At the GGA-PBE level, the (110) surface of K6Cl5Br (P2/m) (3.9 Å film) shows a surface energy of 0.26 J/m2. According to GGA-PBE, a (010) slab of HfTiSi2 (~10 Å thick, indexed on the ordered crystal's axes, outermost Hf replaced by Nb) has a mean distance to the nearest neighbour of 2.504 Å, a height between the outermost atoms of 9.215 Å and a distance from a replaced site to the nearest atom of the rest of the film of 2.477 Å. Experimentally, HfC (Fm-3m) has a work function of 3.4 eV. At the GGA-PBEsol level, the (110) surface of rock-salt HfC (Fm-3m) (8.1 Å film) shows a work function of 3.75 eV. At the GGA-PBE level, the (101) surface of tetragonal BaFe2As2 (I4/mmm) (7.5 Å film) (remark: doubtful) shows a density of states within about 0.2 eV of the Fermi level of 1.060 states/eV per atom. According to WC, PdZnAl4 (R-3m) has a density of states within about 0.4 eV of the Fermi level of 0.302 states/eV per atom. At the DFT-LDA level, a 2D sheet of HfTe2 (P-3m1) (1 ML) shows a density of states within about 0.2 eV of the Fermi level of 0.310 states/eV per atom. At the DFT-LDA level, SiPBr (C2) (remark: doubtful: it relaxed to a cell whose proportions differ from the given one's by over 8%) shows a calculated band gap of 0.33 eV. Experimentally, SrRuO3 (perovskite, Pnma) has a work function of 5.2 eV. At the GGA-PBE level, a (001)-oriented orthorhombic SrRuO3 surface (film thickness 8.3 Å) shows a work function of 4.62 eV.